First-principles data

Zr(NEtMe)4 adsorbed on bare β-Si3N4(0001) (molecular adsorbate, areal density 0.67 nm⁻²) was studied in RPBE-D3//r2SCAN+rVV10 (remark: not checked against measurements; partly dissociated, with a bond stretched by over 18%; the surface is metastable, as it has a lower form), where its adsorption energy (negative if bound) equals -7.12 eV. the ScBr<sub>3</sub> adsorbate on the Al<sub>3</sub>Sc(111) slab with mixed Al–Sc termination and a pre-existing H adlayer of 10.3 atoms/nm² (supercell area of 1.16 nm²) was studied in RPBE//rev-vdW-DF2 (remark: the same calculation in rev-vdW-DF2 missed its lab check on clean surfaces), where its adsorption energy (negative if bound) equals -1.33 eV and its change in adsorption energy from the clean surface (positive if weaker) equals 0.64 eV. CH<sub>2</sub>CCHCCH on the (001) face of Al/Cu-terminated η2-CuAl in the b < c < a setting was studied in optB88-vdW//rev-vdW-DF2 (remark: the same calculation in rev-vdW-DF2 missed its lab check), where its adsorption energy (negative if bound) equals -3.25 eV and its formation energy (against CH4(g) and H2(g)) equals 5.98 eV. Within optB88-vdW//rev-vdW-DF2, atomic iodine bound to Ir(111) in the presence of 1.9 preadsorbed Cp ligands per nm² (supercell area of 1.61 nm²) (remark: the same calculation in rev-vdW-DF2 missed its lab check on clean surfaces; the layer has a lower arrangement that the search missed) is found to have an adsorption energy (negative if bound) of -2.84 eV. aminated m-HfO<sub>2</sub>(001) (3.8 bridging NH<sub>2</sub>, 3.8 bridging OH per nm²) with adsorbed N<sub>2</sub>O (molecular adsorbate, areal density 0.95 nm⁻²) was studied in HSE06-D3//r2SCAN+rVV10 (remark: not checked against measurements; the surface is metastable, as it has a lower form), where its adsorption energy (negative if bound) equals -0.34 eV. atomic chlorine adsorbed on the Si-terminated (110) surface of Mo<sub>3</sub>Si with 5.9 preadsorbed iodine atoms per nm² (supercell area of 1.35 nm²) was studied in optB88-vdW//rev-vdW-DF2 (remark: the same calculation in rev-vdW-DF2 missed its lab check on clean surfaces), where its adsorption energy (negative if bound) equals -2.44 eV and its change in adsorption energy from the clean surface (positive if weaker) equals 0.88 eV. Within ωB97M-V//r2SCAN+rVV10, SiH3(NMe2) adsorbed on a free monolayer of MoSe2 (molecular adsorbate, areal density 0.66 nm⁻²) (remark: not checked against measurements) is found to have an adsorption energy (negative if bound) of -0.55 eV. SiHCl3 adsorbed on Si-terminated NbSi2(10-12) precovered with 11.7 F per nm² (1.53 nm² cell) was studied in RPBE//rev-vdW-DF2 (remark: the same calculation in rev-vdW-DF2 missed its lab check on clean surfaces; the surface itself rearranges; the layer rearranges into a lower form than its reference; may include a further rebuilding of the surface), where its adsorption energy (negative if bound) equals 0.22 eV. Within rev-vdW-DF2, surface-bound Ni(CH<sub>2</sub>CHCH<sub>2</sub>)<sub>2</sub> on aluminum-terminated Ni<sub>2</sub>Al<sub>3</sub>(10-11) (remark: this method missed its lab check; some starts fell apart, so it may be short-lived) is found to have an adsorption energy (negative if bound) of -3.34 eV and a formation energy (against Ni(s), CH4(g) and H2(g)) of 3.98 eV. SiH<sub>4</sub> adsorbed on the Mo(110) surface with 1.7 preadsorbed acetylacetonate ligands per nm² (1.75 nm² cell, acac: acetylacetonate) was studied in rev-vdW-DF2 (remark: this method missed its lab check on clean surfaces; the layer rearranges into a higher form than its reference, and a lower one may exist; an adsorbed state may be short-lived; it may split as it lands; the search may have missed a lower arrangement of the layer), where its adsorption energy (negative if bound) equals -2.29 eV. Ti(CH<sub>3</sub>)Cl<sub>3</sub>(ads) on C54-TiSi<sub>2</sub>(111) (Si-term., 5.9 I/nm² preadsorbed) (supercell area of 1.36 nm²) was studied in RPBE//rev-vdW-DF2 (remark: the same calculation in rev-vdW-DF2 missed its lab check on clean surfaces; an adsorbed state may be short-lived; the layer has a lower arrangement that the search missed), where its adsorption energy (negative if bound) equals 0.47 eV. Within RPBE-D3//r2SCAN+rVV10, a substrate-free MoS<sub>2</sub> monolayer with sulfur vacancies on 1/16 of its top-face S sites and adsorbed N<sub>2</sub>H<sub>4</sub> (molecular adsorbate, areal density 0.72 nm⁻²) (remark: not checked against measurements) is found to have an adsorption energy (negative if bound) of -0.36 eV. SiH3(NiPr2) adsorbed on hydroxylated bixbyite In2O3(111), with 3.4 bridging OH per nm² (coverage 0.56 per nm², intact) was studied in HSE06-D3//r2SCAN+rVV10 (remark: not checked against measurements; at best metastable, as a reacted form is lower in r2SCAN+rVV10; a bond of the surface opens), where its adsorption energy (negative if bound) equals -1.26 eV. Within vdW-DF2, adsorbed pyridine on the bare Ru(10-10) surface (molecular adsorbate, areal density 1.09 nm⁻²) (remark: the same calculation in r2SCAN+rVV10 missed its lab check) is found to have an adsorption energy (negative if bound) of -0.85 eV. MoOCl<sub>4</sub> adsorbed on clean Ge(100)-(2×2), primitive cell, buckled dimers (molecular adsorbate, areal density 0.78 nm⁻²) was studied in ωB97M-V//r2SCAN+rVV10 (remark: the same calculation in r2SCAN+rVV10 missed its lab check; at best metastable, as a reacted form is lower in r2SCAN+rVV10), where its adsorption energy (negative if bound) equals -3.82 eV. Within r2SCAN+rVV10//rev-vdW-DF2, HCOOH adsorbed on the Rh(111) surface with 1.3 preadsorbed acetylacetonate ligands per nm² (1.57 nm² cell, acac: acetylacetonate) (remark: the same calculation in rev-vdW-DF2 missed its lab check on clean surfaces; the slab's lower magnetic state isn't used) is found to have an adsorption energy (negative if bound) of -1.05 eV.